Calculated properties

crystal; system; method; remark; result
amorphous La2Si2O7; reaction La-O + CH3OH → La-OCH3 + H-O of one molecule with one La-O bond, at one 2.74 Å bond picked as typical, with the attacked La bonded to 7 O, and the leaving O to 4 La at angles of 94°, 105° and 133° to the bond; r²SCAN+rVV10; a learned potential made the glass; "computed HOMO–LUMO gap at Γ of the initial molecule-free cell 4.90 eV; computed HOMO–LUMO gap of the reactant-complex cell at Γ 4.95 eV; computed electronic gap of the cell at k = 0 in the transition state (TS) 4.61 eV; computed band gap E_g of the simulation cell (Γ point, product) 4.78 eV"
non-crystalline SnO2; reaction Sn-O + HCl → Sn-Cl + H-O of one molecule with one Sn-O bond, one bond chosen as representative, 2.05 Å long, coordination 6 O at the attacked Sn and 3 Sn at the leaving O, angles to the bond at that O 102° and 130°; PBE0-D3(BJ) on r²SCAN+rVV10 geometries; "a learned potential made the glass; the molecule falls apart with no barrier"; computed band gap E_g of the simulation cell (Γ point, product) 2.96 eV